Simulation summary

optB86b-vdW gives trigonal Sn2ZnSe3 (space group P-3m1, No. 164) (remark: doubtful) a near-Fermi-level density of states (DOS, window half-width ≈ 0.2 eV) of 0.064 states/eV per atom.
PBE gives CsCl-type CoAl a near-Fermi-level density of states (DOS, window half-width ≈ 0.2 eV) of 0.422 states/eV per atom and a Fermi-surface average of vF of 3.153 10⁵ m/s.
PBE+D3(BJ) gives BiSb5Te6 (space group P3m1) a formation energy per atom of -0.13 eV per atom.
r2SCAN+D3(BJ) gives klockmannite CuSe (space group P63/mmc) a unit-cell parameter a of 3.964 Å, a cell parameter along the c axis of 17.19 Å, a density of 6.068 g/cm³, a mean nearest-neighbor separation of 2.351 Å and a shortest interatomic distance involving Cu of 2.289 Å. Experiment gives it a = 3.939, c = 17.25 Å (klockmannite (covellite type)) and a density of 5.99 g/cm³ (298 K).